formula & symmetry & case & functional & magnetic moment (q = 0) [μ_B] & magnetic moment (q = -1) [μ_B] & magnetic moment (q = -3) [μ_B] \\
\hline
orthorhombic HfO$_{2}$ & Pca2$_{1}$ & complex of substitutional Mg on the Hf site and substitutional Sc on the Hf site & HSE06 & 1 & 0 & 0 \\